DFT (PBE) gives ordered Hf0.5Zr0.5Se2 in Pmmn (remark: doubtful: the gap is so narrow that the bands may be inverted) a mean electron effective mass of 0.48 electron masses.